Simulation summary

With r2SCAN+SOC, we obtain for Hg4S2SeTe [C2/m] (remark: doubtful: it includes the strain energy of another functional's geometry) an enthalpy of formation of -0.08 eV per atom.

Calculations on GePtS$_3$Se [C2/m] with DFT (PBEsol) yield a shear sound speed (polycrystalline) of 2.393 km/s and an elastic Debye temperature θ$_D$ of 289.5 K.

With HSE06 hybrid DFT, we obtain for ZnSr$_2$Ba [P4mm] a near-Fermi-level density of states (DOS, window half-width ≈ 0.2 eV) of 1.105 states/eV per atom.

With BLYP, we obtain for AgCu$_4$Sr [F-43m] (in the SrPd$_4$Ag lattice) a near-Fermi-level density of states (DOS, window half-width ≈ 0.2 eV) of 0.482 states/eV per atom.

With r2SCAN meta-GGA, we obtain for IrMn$_3$Hf$_2$ [R-3m] (remark: not the ground state) a volume per atom of 16.1 Å³/atom.

Calculations on HfK$_2$I$_6$ [R-3] with r2SCAN meta-GGA yield a calculated minimum direct band gap of 2.607 eV.

With r2SCAN+D3(BJ), we obtain for Mg5S4Te [I-4m2] an electron effective mass of 0.32 m_0.

Calculations on Ba4SbTe2Br [I4/mmm] with r2SCAN+D3(BJ) (remark: doubtful) yield a static dielectric constant κ of 12.6.

With DFT-LDA, we obtain for Fr2NaTlF6 [Fm-3m] a calculated minimum direct band gap of 3.550 eV.

Calculations on Al$_2$BaTe$_4$ [Cccm] with r2SCAN meta-GGA yield an enthalpy of formation of -1.09 eV per atom.

With DFT-LDA, we obtain for GeSi$_3$ [P2/m] a volume per atom of 20.3 Å³/atom.

Calculations on rock-salt CaTe [Fm-3m] (-1.2% biaxial strain in the (001) plane) with PET-OMat-S (machine-learned potential) yield an E(ε) − E(0) of 2.896 meV/atom and an average in-plane stress (tensile positive) of -1.209 GPa.

With PET-MAD-S 1.6 (machine-learned potential), we obtain for In4Se3 [R-3m] a bulk modulus B of 43 GPa.

Calculations on HfTa$_2$C$_3$ [Immm] (in the Ta$_2$TiC$_3$ lattice) with rSCAN yield a near-Fermi-level density of states (DOS, window half-width ≈ 0.2 eV) of 0.247 states/eV per atom.

With MACE-MPA-0 (machine-learned potential), we obtain for Al$_3$Ti$_6$CN$_2$ [Cm] a shear sound speed (polycrystalline) of 4.821 km/s and an elastic Debye temperature θ$_D$ of 669.9 K.

With r2SCAN+D3(BJ), we obtain for thallium metaniobate [R3m] a volume per atom of 13.7 Å³/atom.

With MACE-MPA-0 (machine-learned potential), we obtain for GaFe$_2$V [Fm-3m] (remark: without LO-TO splitting) a top zone-centre optical mode of 257 cm-1.

With DFT (PBEsol), we obtain for SnHf$_2$N [R-3m] (in the Ti$_2$SnN lattice) a near-Fermi-level density of states (DOS, window half-width ≈ 0.2 eV) of 0.384 states/eV per atom and a mean carrier speed at the Fermi energy of 6.825 10⁵ m/s.

With optPBE-vdW, we obtain for Ca2HfS4 [I4/mmm] an enthalpy of formation of -1.87 eV per atom.

With DFT (PBEsol), we obtain for Pd$_2$Au$_3$ [I4/mmm] a bulk modulus B of 188 GPa.

Calculations on D019 InNi$_3$ (uniaxial [1-100] strain of -1.6%) with r2SCAN meta-GGA yield a near-Fermi-level density of states (DOS, window half-width ≈ 0.2 eV) of 0.852 states/eV per atom, a spin polarisation in the vicinity of the Fermi level of -60.88 %, a maximum spin magnetic moment on a single atom of 0.339 Bohr magnetons, an E(ε) − E(0) of 1.743 meV/atom and a σ (uniaxial, tension positive) of -2.769 GPa.

With HSE06 hybrid DFT, we obtain for Mg$_4$RbP$_2$As [P4/mmm] a calculated E$_g$ of 1.80 eV.

With r2SCAN meta-GGA, we obtain for Ag2GeTeO6 [R3] an enthalpy of formation of -1.03 eV per atom.

Calculations on Al$_5$RuTi [P4/mmm] with SCAN yield a near-Fermi-level density of states (DOS, window half-width ≈ 0.2 eV) of 0.377 states/eV per atom.

Calculations on Zn$_4$FeMn [P4/mmm] (uniaxial [100] strain of +0.8%) with HISS yield a net spin moment of 1.19 μ_B/atom.

Calculations on Ga$_2$In$_2$P$_2$SbAs [P2] with MACE-MPA-0 (machine-learned potential) yield a G$_{VRH}$ of 26.83 GPa, an aggregate Young's modulus Y (VRH) of 69.84 GPa, a max. Γ phonon freq. (computed cell) of 307.0 cm-1, a formation energy referenced to the P2221 phases of InGaPAs and InGaPSb of 9.779 meV/atom, a Poisson's ratio (Voigt–Reuss–Hill average) of 0.302 and an empirically estimated Vickers hardness of 4.051 GPa.

With rVV10, we obtain for alpha-AuO$_2$F$_6$ (at 2 GPa) (remark: without LO-TO splitting) a top zone-centre optical mode of 1660 cm-1.

Calculations on CaRh3InGe [P-6m2] with HSE06 hybrid DFT yield a near-Fermi-level density of states (DOS, window half-width ≈ 0.2 eV) of 0.424 states/eV per atom, a G$_{VRH}$ of 51.39 GPa, an aggregate Young's modulus Y (VRH) of 135.7 GPa, a stiffness matrix element C11 of 159.4 GPa, a stiffness matrix element C12 of 78.89 GPa and a stiffness matrix element C13 of 115.0 GPa.

With HSE06 hybrid DFT, we obtain for RbHgAlF6 [P312] a calculated minimum direct band gap of 5.284 eV.

With rMS-RPBEl, we obtain for Mg2AuNi [P4/mmm] a volume per atom of 15.9 Å³/atom.

With DFT-LDA, we obtain for CuMgCsSe$_2$ [Cmme] (remark: doubtful) an orientationally averaged effective hole mass (harmonic average) of 0.836 m_0.

Calculations on chalcopyrite zinc silicon nitride with HSE06 hybrid DFT yield a volume per atom of 10.2 Å³/atom.